Calculated properties

MgCu2-type Al2Ca; DFT (r2SCAN); DOS near E_F (about ±0.2 eV) 0.434 states/eV per atom